According to r2SCAN+U, with Eu²⁺ and U = 5 eV, hexagonal CaEu2H6 [P-62m] has a position of the lowest unoccupied 4f level (r2SCAN+U) of 11.2 eV and an uppermost filled 4f level position calculated with r2SCAN + Hubbard U of 1.0 eV.

At the r2SCAN+U level, Fe2O(BO3) [P21/c] shows a volumetric mass density of 4.44 g/cm^3 and an energy relative to the most stable decomposition products of 19 meV atom⁻¹.

According to r2SCAN, triclinic ClF3PdRb2 [P1] has a total magnetic moment per atom of 0.00 μB/atom.

At the r2SCAN+rVV10 level, orthorhombic Ca2HfO4 [Pbam] shows an E_form of -3.58 eV atom⁻¹.

According to r2SCAN+U+rVV10, monoclinic Br4CoTl2 [P21/m] has an E_form of -0.83 eV atom⁻¹.

At the r2SCAN+rVV10 level, orthorhombic F4OS [Imm2] shows a volumetric mass density of 2.59 g/cm^3 and a cohesive energy of 3.26 eV atom⁻¹.

According to r2SCAN, orthorhombic BiCuK2 [Cmcm] has an E_form of -0.31 eV atom⁻¹.

According to r2SCAN, tetragonal Mo4NiP [P4/mcc] has a total magnetic moment per atom of 0.00 μB/atom.

At the r2SCAN level, tetragonal Ca2Mn2PdSb4 [P4mm] shows a volume of 24.6 Å^3/atom.

According to r2SCAN, rhombohedral Br6NaSb [R-3] has a volumetric mass density of 4.01 g/cm^3, an energy relative to the most stable decomposition products of 37 meV atom⁻¹ and a cohesive energy of 2.23 eV atom⁻¹.

At the r2SCAN level, β-tridymite-type beryllium fluoride [P63/mmc] shows a volumetric mass density of 1.73 g/cm^3, an energy relative to the most stable decomposition products of 22 meV atom⁻¹ and a cohesive energy of 5.33 eV atom⁻¹. Experimentally, BeF2 (amorphous, vitreous) has a density of 2 g/cm³. Experimentally, BeF2 (β-cristobalite, Fd-3m) has a cohesive energy of 359.4 kcal/mol.

At the r2SCAN+U+rVV10 level, monoclinic Be2MnO3 [Cc] shows a volume of 8.6 Å^3/atom.